Calculated properties

Within vdW-DF3-opt2, B3 Ca4 La1 O10 (#8) is found to have an elastic constant C33 of 156 GPa, an elastic constant C44 of 31.3 GPa and an elastic constant C66 of 46.7 GPa.